Calculated properties

* α-alumina in R-3c, no. 167, V_O-Ge_Al associate, total spin moment of 1 μB in the 0 charge state and 0 μB in the -1 charge state: DFT (r2SCAN) (remark: such barriers missed their lab check, and real ones can be far lower) classical e⁻ capture barrier (CCD curve crossing, q_initial = 0) 0.08 eV, ΔE_b for e⁻ capture (Marcus), initial charge state 0 0.08 eV